First-principles data

1. RuSb7Te16F48 in P1: r2SCAN+rVV10 formation energy -1.96 eV per atom
2. Ta2NbS6 in P-31m: r2SCAN+D4 net magnetic moment μ 0.00 μB per atom
3. Ca4CoO6 in R-3c: hybrid DFT (HSE06) calculated smallest direct band-gap energy E_g,dir 2.93 eV
4. CaAlF5 in P21/c: DFT (r2SCAN) formation energy -4.04 eV per atom